Computed values

Calculations on the reaction SiCl2Br⁺(g) → SiClBr(g) + Cl⁺(g) with ωB97M-V//ωB97X-D3(BJ) (remark: not checked against measurements) yield a dissociation energy at 0 K of 8.04 eV.

Calculations on gas-phase bond cleavage in GaCl2(OCH2CF3)⁻ yielding GaCl(OCH2CF3) + Cl⁻ with ωB97M-V//ωB97X-D3(BJ) (remark: not checked against measurements) yield a dissociation energy at 0 K of 2.49 eV.

With ωB97M-V//ωB97X-D3(BJ), we obtain for Br atom loss from gas-phase SbClBr2⁻ to give SbClBr⁻ (remark: not checked against measurements; a ground state's spin is unsure) a dissociation energy at 0 K of 2.80 eV.

Calculations on PtF3⁺ → PtF2⁺ + F (gas phase) with ωB97M-V//ωB97X-D3(BJ) (remark: not checked against measurements; a ground state's spin is unsure) yield a dissociation energy at 0 K of 1.90 eV.

With ωB97M-V//ωB97X-D3(BJ), we obtain for gas-phase bond cleavage in SnCl(OH)3⁻ yielding Sn(OH)3 + Cl⁻ (remark: not checked against measurements) a dissociation energy at 0 K of 1.76 eV.

With ωB97M-V//ωB97X-D3(BJ), we obtain for gas-phase I⁻ elimination from C2H5I⁻ (a complex of weakly interacting fragments) to form C2H5 (parent molecule: iodoethane) (remark: not checked against measurements) a dissociation energy at 0 K of 0.16 eV.

With ωB97M-V//ωB97X-D3(BJ), we obtain for the gas-phase dissociation AcOMe⁺ → CH3OC(O)CH2⁺ (rearranged) + H (parent molecule: methyl acetate) (remark: not checked against measurements) a dissociation energy at 0 K of 2.51 eV.

With ωB97M-V//ωB97X-D3(BJ), we obtain for the gas-phase reaction Mn(CO)3⁻ → Mn(CO)2⁻ + CO (remark: not checked against measurements; a ground state's spin is unsure; spin-contaminated) a dissociation energy at 0 K of 1.28 eV.

With ωB97M-V//ωB97X-D3(BJ), we obtain for the gas-phase reaction FeBr(CO)⁻ → FeBr⁻ + CO (remark: not checked against measurements; spin-contaminated) a dissociation energy at 0 K of 1.22 eV.

Calculations on the gas-phase dissociation TaCl3(OEt)⁺ → TaCl3⁺ + OEt with ωB97M-V//ωB97X-D3(BJ) (remark: not checked against measurements; a structure keeps a stray imaginary mode) yield a dissociation energy at 0 K of 5.69 eV.

With ωB97M-V//ωB97X-D3(BJ), we obtain for the gas-phase dissociation CHF=CF⁻ → CHFC⁻ + F (parent molecule: 1,2-difluorovinyl radical) (remark: not checked against measurements) a dissociation energy at 0 K of 4.66 eV.

Calculations on the reaction GeCl3(OSiH3)⁺(g) → GeCl2(OSiH3)(g) + Cl⁺(g) with ωB97M-V//ωB97X-D3(BJ) (remark: not checked against measurements; the ion is at best metastable) yield a dissociation energy at 0 K of 6.35 eV.

With ωB97M-V//ωB97X-D3(BJ), we obtain for the gas-phase dissociation SiCl2(OiPr)⁺ → SiCl(OiPr)⁺ + Cl (remark: not checked against measurements) a dissociation energy at 0 K of 4.55 eV.

With ωB97M-V//ωB97X-D3(BJ), we obtain for the gas-phase dissociation AlH2(CF3)⁺ (rearranged) → AlH(CF3)⁺ (rearranged) + H (remark: not checked against measurements) a dissociation energy at 0 K of -0.05 eV.

With ωB97M-V//ωB97X-D3(BJ), we obtain for the gas-phase dissociation IrMe(CO)3⁺ → IrMe(CO)2⁺ + CO (remark: not checked against measurements; far from the other functionals) a dissociation energy at 0 K of 1.46 eV.

With ωB97M-V//ωB97X-D3(BJ), we obtain for the gas-phase dissociation EtOH⁺ → OEt + H⁺ (parent molecule: ethanol) (remark: not checked against measurements; a structure keeps a stray imaginary mode) a dissociation energy at 0 K of 7.60 eV.